Calculated properties

Q: What does r2SCAN+rVV10 give for Lu2HfS5 [C2/m] (temperature: 300)?
A: The lattice thermal conductivity along c at 300 K by the Boltzmann equation in r2SCAN is 6.11 W/(m K).